(01-12) facet of InF3, reaction InBr* + F* + HBr(g) → InBr2* + HF(g) at a top In atom (originally bonded to 6 F), 1.17 nm² surface cell
functional: ωB97M-V//r2SCAN+rVV10
remark: not checked against measurements; a state may be metastable
ligand-uptake reaction energy: -0.08 eV

α-cristobalite SiO2(101) with 4.9 single silanols per nm², C atom (in C6H18N3O3Sn; bonded to 3 H and N; one of 5 alike) of the adsorbed product of the step O-Sn(NMe2)3* + O3 → O-Sn(NMe2)2(NMeCH2-OOOH)* (earlier: Sn(NMe2)4 binds at O-H and loses NMe2 as HNMe2), coverage 0.61 per nm²
functional: r2SCAN ΔSCF on r2SCAN+rVV10 geometries
remark: not checked against measurements; the product may have lower forms
ΔE_B(C 1s) vs. gas-phase Sn[N(CH3)2]4 (C bonded to 3 H and N): 0.40 eV
C 1s core-level shift in the initial-state approximation, referenced to C bonded to 3 H and N in gaseous tetrakis(dimethylamino)tin: 1.10 eV
final-state (screening) part of the C 1s shift (relative to C bonded to 3 H and N in gaseous Sn(NMe2)4): -0.70 eV

monoclinic HfO2 (space group #14), Pb-for-Hf substitution (Pb_Hf), ground-state structure at each charge state q
functional: HSEsol
remark: not checked against measurements
minimum eigenvalue of the elastic dipole tensor P(q = -2), electron chemical potential at the VBM (positive for a defect that expands the host): 17.2 eV
intermediate principal value of the elastic dipole tensor (positive = expansive) for charge state -2, Fermi level at the VBM: 21.0 eV
largest elastic dipole eigenvalue at charge -2, Fermi energy at the valence-band maximum (positive if the lattice expands): 30.1 eV

CH2C(O)CHC(C)O/Rh(211) adsorption system
functional: optB88-vdW//rev-vdW-DF2
remark: the same calculation in rev-vdW-DF2 missed its lab check
formation energy relative to CH4(g), H2O(g) and H2(g): 5.04 eV

splitting of adsorbed TiI2 into adsorbed TiI and one iodine adatom on the silicon-terminated (210) face of TiSi (axis lengths b < c < a)
functional: optB88-vdW//rev-vdW-DF2
remark: this method puts whole depositions too far uphill
reaction energy at infinite separation of the adsorbed species: 0.98 eV

interstitial oxygen in amorphous indium zinc oxide (In:Zn = 1:3), at a site where it rests at charge 0 as a peroxide ion, with O bonded to Zn at 1.99 Å, In at 2.20 Å, In at 2.52 Å, and O bonded to Zn at 1.95 Å, In at 2.14 Å
functional: DD-PBE0
remark: a learned potential made the glass; not checked against measurements, and a related check on crystals missed; one site in one model
transition level ε(0/2−) measured down from the CBM: 0.72 eV
transition level ε(0/2−) measured from the VBM: 2.13 eV

acetic acid adsorbed on bare bixbyite Y2O3(111), coverage 0.52 per nm², reacted: split into C2H3O2 (on Y) and H (on O), 1 O-H bond opened
functional: rev-vdW-DF2//r2SCAN+rVV10
remark: other products may be lower
adsorption energy of the reacted state relative to the gas-phase molecule (negative if exothermic): -3.15 eV

a free-standing (001) film of 6 cation layers cut from monoclinic (P21/c) ZrO2, with 1 × (O replaced by NH) on each face per 27 Å² cell
functional: r2SCAN+rVV10
remark: not checked against measurements
mean QTAIM charge of the cations in cation plane 1 from the surface (top and bottom averaged): 2.57 e
mean QTAIM charge of the cations in cation plane 2 from the surface (top and bottom averaged): 2.67 e
mean QTAIM charge of the cations in cation plane 3 from the surface (top and bottom averaged): 2.67 e

Si(100)-(2×1), with one Cl on each dimer atom, etch step (*Si)2(*SiCl)Si• + CH2F2(g) → (*Si)2(*SiCl)SiF + CH2F(g) (the dangling bond taking F from CH2F2), 1.18 nm² cell
functional: transition-state theory on HSE06-D3(BJ)//r2SCAN+rVV10
remark: this method missed its lab check on barriers; its electronic state is in doubt; semilocal DFT tends to lower or remove radicals' barriers
log10 of the reaction rate per free site in s⁻¹ from the gas phase at 1 Torr and 25 °C: -10.0
log10 of the reaction rate per free site in s⁻¹ from the gas phase at 1 Torr and 250 °C: -4.3
log10 of the reaction rate per free site in s⁻¹ from the gas phase at 1 Torr and 600 °C: -1.0
log10 k (k in s⁻¹, reaction from the adsorbed state, 25 °C): -2.4
log10 k (k in s⁻¹, reaction from the adsorbed state, 250 °C): 4.2

gas-phase dissociative ionization e⁻ + Se(NMe2)(OH) → Se(OH) + NMe2⁺ + 2 e⁻
functional: CCSD(T)//ωB97X-D3(BJ)
remark: not checked against measurements; a ground state's spin is unsure; the ion is taken intact, though it has a lower isomer
thermochemical onset at 0 K: 11.26 eV

SiF4 adsorbed on Si-terminated tetragonal MoSi2(112) precovered with 14.5 F per nm², 1.24 nm² cell
functional: rev-vdW-DF2
remark: the surface itself rearranges; the layer rearranges into a lower form than its reference; the layer has a lower arrangement that the search missed; may include a further rebuilding of the surface
net charge of the adsorbed species by Bader analysis: 0.00 e
ΔΦ (after minus before adsorption): -0.11 eV
ω_max of the adsorbate (harmonic): 997 cm⁻¹

CoSi2 (space group Fm-3m), free-standing 1.84 nm thick (111) film, 18 atomic layers, both faces Si-terminated and cut 0.77 Å above the next Co layer, with 8.2 H atoms/nm² adsorbed in an ordered layer on the top face, 300 K, current along [10-1]
functional: PBEsol on rescaled r2SCAN geometries
remark: not checked against measurements
ballistic conductance per unit width at E − E_F = -0.2 eV: 17.8 G₀/nm
ballistic conductance per unit width at E − E_F = -0.1 eV: 16.3 G₀/nm
ballistic conductance per unit width at E − E_F = +0.1 eV: 15.5 G₀/nm
ballistic conductance per unit width at E − E_F = +0.2 eV: 14.4 G₀/nm